transition-state theory on ωB97M-V//r²SCAN+rVV10 predicts that the reaction F* + Hf(NMe2)4 → NMe2* + HfF(NMe2)3 (Hf(NMe2)4 = tetrakis(dimethylamido)hafnium) on amorphous HfO2 surface with 6.7 F atoms per nm² (lateral cell area 1.19 nm², under 10 Pa of gas) (remark: not checked against measurements; one patch of a glass that a learned potential made; the slab has a lower form) has an Arrhenius activation energy for desorption of the gaseous product at 250 °C of 2.24 eV and a log10 k_des (k_des in s⁻¹) for the gaseous product at 250 °C of -0.3.